Task: estimate the DFT-LDA result for C7H13ClN2O5 in P21/c (+1.2% shear strain between [001] and [010]) (remark: doubtful: the cell isn't fully relaxed).
Answer: shear stress 0.042 GPa

Q: What does HSE06 hybrid DFT give for rhombohedral BaBiO3 in R-3, rhombohedral (+3.6% shear deformation between [0001] and [11-20])?
A: The shear stress is 1.476 GPa.

Q: What does N12 give for Ru7Al in Fm-3m (+2.25% shear strain between [110] and [001])?
A: The shear stress is 3.960 GPa.

Task: estimate the rVV10 result for monoclinic C22H12S2 in P2_1, monoclinic (+3% shear deformation between [010] and [100]).
Answer: shear stress 0.166 GPa